DFT results

optB88-vdW//rev-vdW-DF2 gives the reaction IrCp(CO)2(g) + 1/2 H2(g) → Ir(s) + CpH(g) + 2 CO(g) (remark: this method missed its lab check, putting depositions too far uphill) an electronic reaction energy of 1.11 eV, a reaction free energy with each gas at 1 bar (200 °C) of -0.01 eV, a reaction free energy with each gas at 1 bar (300 °C) of -0.24 eV and a reaction free energy with each gas at 1 bar (400 °C) of -0.46 eV.
RPBE//rev-vdW-DF2 predicts that the reaction W(CO)6(g) + 9/2 N2H4(g) → W(s) + 6 HCN(g) + 3/2 N2(g) + 6 H2O(g) (remark: this method missed its lab check, putting depositions too far uphill) has an electronic reaction energy of 0.66 eV, a reaction free energy with each gas at 1 bar (200 °C) of -5.79 eV, a reaction free energy with each gas at 1 bar (300 °C) of -6.96 eV and a reaction free energy with each gas at 1 bar (400 °C) of -8.13 eV.
rev-vdW-DF2 predicts that the reaction Zn(C2H5)2(g) + 1/2 [CoCl2]2(g) → Co(s) + ZnCl2(g) + C2H4(g) + C2H6(g) (remark: this method missed its lab check, putting depositions too far uphill) has an electronic reaction energy of -2.19 eV, a reaction free energy with each gas at 1 bar (200 °C) of -2.96 eV, a reaction free energy with each gas at 1 bar (300 °C) of -3.12 eV and a reaction free energy with each gas at 1 bar (400 °C) of -3.26 eV.
RPBE//rev-vdW-DF2 gives the reaction CoH(PF3)4(g) + 2 SiH2I2(g) → CoSi2(s) + 4 PF3(g) + 1/2 H2(g) + 4 HI(g) (remark: this method missed its lab check, putting depositions too far uphill) an electronic reaction energy of 2.63 eV, a reaction free energy with each gas at 1 bar (200 °C) of -1.50 eV, a reaction free energy with each gas at 1 bar (300 °C) of -2.27 eV and a reaction free energy with each gas at 1 bar (400 °C) of -3.03 eV.
RPBE//rev-vdW-DF2 predicts that Ti(CH3CH(CH3)O)4(g) + 4 SiH3Cl(g) → TiSi2(s) + 4 CH3C(CH3)O↑ + 2 SiCl2↑ + 8 H2↑ (remark: this method missed its lab check, putting depositions too far uphill) has an electronic reaction energy of 6.95 eV, a reaction free energy with each gas at 1 bar (200 °C) of 0.06 eV, a reaction free energy with each gas at 1 bar (300 °C) of -1.17 eV and a reaction free energy with each gas at 1 bar (400 °C) of -2.40 eV.
r2SCAN+rVV10//rev-vdW-DF2 predicts that the reaction 4 Ti(CH3)Cl3(g) + 3/2 N2H4(g) → TiN(s) + 3 TiCl4(g) + 4 CH3(g) + 2 NH3(g) (remark: this method missed its lab check, putting depositions too far uphill) has an electronic reaction energy of 0.72 eV, a reaction free energy with each gas at 1 bar (200 °C) of -1.68 eV, a reaction free energy with each gas at 1 bar (300 °C) of -2.10 eV and a reaction free energy with each gas at 1 bar (400 °C) of -2.51 eV.
rev-vdW-DF2 gives the reaction HfBr4(g) + 3/2 (CH3)3CNH2(g) → HfN(s) + CH3C(CH2)CH3(g) + 1/2 CH3C(CH3)NH(g) + 1/4 C2H4(g) + 4 HBr(g) (remark: this method missed its lab check, putting depositions too far uphill) an electronic reaction energy of 4.21 eV, a reaction free energy with each gas at 1 bar (200 °C) of 1.49 eV, a reaction free energy with each gas at 1 bar (300 °C) of 1.05 eV and a reaction free energy with each gas at 1 bar (400 °C) of 0.60 eV.
RPBE//rev-vdW-DF2 predicts that the reaction 2 NiCp(NO)(g) + 3 Al(CH3)3(g) → Ni2Al3(s) + 2 CpH(g) + HCN(g) + 2 CO(g) + 1/2 N2(g) + 6 CH4(g) (remark: this method missed its lab check, putting depositions too far uphill) has an electronic reaction energy of -6.05 eV, a reaction free energy with each gas at 1 bar (200 °C) of -9.52 eV, a reaction free energy with each gas at 1 bar (300 °C) of -10.21 eV and a reaction free energy with each gas at 1 bar (400 °C) of -10.87 eV.
RPBE//rev-vdW-DF2 gives the reaction Rh(MeCp)(chd)(g) + 5/4 chd(g) → Rh(s) + 13/4 C6H6(g) + 11/4 H2(g) (chd: 1,3-cyclohexadiene) (remark: this method missed its lab check, putting depositions too far uphill) an electronic reaction energy of -0.92 eV, a reaction free energy with each gas at 1 bar (200 °C) of -3.71 eV, a reaction free energy with each gas at 1 bar (300 °C) of -4.17 eV and a reaction free energy with each gas at 1 bar (400 °C) of -4.64 eV.
r2SCAN+rVV10//rev-vdW-DF2 gives the reaction Pt(acac)2(g) + 19/2 O2(g) → Pt(s) + 6 CO2(g) + 4 CO(g) + 7 H2O(g) (acac: acetylacetonate) (remark: this method missed its lab check, putting depositions too far uphill) an electronic reaction energy of -34.71 eV, a reaction free energy with each gas at 1 bar (200 °C) of -39.42 eV, a reaction free energy with each gas at 1 bar (300 °C) of -40.37 eV and a reaction free energy with each gas at 1 bar (400 °C) of -41.31 eV.
rev-vdW-DF2 gives the reaction ZrCpCl3(g) + 3 SiH2I2(g) → ZrSi2(s) + CpH(g) + SiI4(g) + 3 HCl(g) + 2 HI(g) (remark: this method missed its lab check, putting depositions too far uphill) an electronic reaction energy of 4.50 eV, a reaction free energy with each gas at 1 bar (200 °C) of 2.85 eV, a reaction free energy with each gas at 1 bar (300 °C) of 2.53 eV and a reaction free energy with each gas at 1 bar (400 °C) of 2.21 eV.
r2SCAN+rVV10//rev-vdW-DF2 predicts that the reaction Ni(iPr-dad)2(g) + 10 CH3CH(CH3)OH(g) → Ni(s) + 10 CH3C(CH3)O(g) + 4 HCN(g) + 12 CH4(g) (iPr-dad: 1,4-diisopropyl-1,4-diazabutadiene) (remark: this method missed its lab check, putting depositions too far uphill) has an electronic reaction energy of 5.03 eV, a reaction free energy with each gas at 1 bar (200 °C) of -8.47 eV, a reaction free energy with each gas at 1 bar (300 °C) of -10.90 eV and a reaction free energy with each gas at 1 bar (400 °C) of -13.33 eV.
rev-vdW-DF2 predicts that the reaction 3 Hf(N(CH3)2)4(g) + 4 NH3(g) → Hf3N4(s) + 12 CH3NCH2(g) + 12 H2(g) (remark: this method missed its lab check, putting depositions too far uphill) has an electronic reaction energy of 11.45 eV, a reaction free energy with each gas at 1 bar (200 °C) of -2.25 eV, a reaction free energy with each gas at 1 bar (300 °C) of -4.43 eV and a reaction free energy with each gas at 1 bar (400 °C) of -6.64 eV.
RPBE//rev-vdW-DF2 predicts that the reaction Cu(acac)2(g) + SiH(CH3)3(g) → Cu(s) + Si(CH3)3(OC(CH3)(CHC(CH3)(O)))(g) + Hacac(g) (Hacac: acetylacetone (enol), acac: acetylacetonate) (remark: this method missed its lab check, putting depositions too far uphill) has an electronic reaction energy of -1.21 eV, a reaction free energy with each gas at 1 bar (200 °C) of -1.25 eV, a reaction free energy with each gas at 1 bar (300 °C) of -1.27 eV and a reaction free energy with each gas at 1 bar (400 °C) of -1.29 eV.
rev-vdW-DF2 predicts that HfCl4(g) + 8 SiH3Cl(g) → HfSi2(s) + 6 SiCl2(g) + 12 H2(g) (remark: this method missed its lab check, putting depositions too far uphill) has an electronic reaction energy of 8.28 eV, a reaction free energy with each gas at 1 bar (200 °C) of 2.44 eV, a reaction free energy with each gas at 1 bar (300 °C) of 1.36 eV and a reaction free energy with each gas at 1 bar (400 °C) of 0.27 eV.
rev-vdW-DF2 predicts that the reaction Ni(iPr-amd)2(g) + 6 SiH2I2(g) → NiSi2(s) + 2 CH3CH(CH3)NC(CH3)NC(CH3)CH3(g) + 4 SiHI3(g) + 5 H2(g) (iPr-amd: N,N'-diisopropylacetamidinate) (remark: this method missed its lab check, putting depositions too far uphill) has an electronic reaction energy of -0.70 eV, a reaction free energy with each gas at 1 bar (200 °C) of -3.52 eV, a reaction free energy with each gas at 1 bar (300 °C) of -4.01 eV and a reaction free energy with each gas at 1 bar (400 °C) of -4.52 eV.